Q: What does HSE12 give for MgPtSn [No. 216]?
A: The computed band gap is 0.00 eV.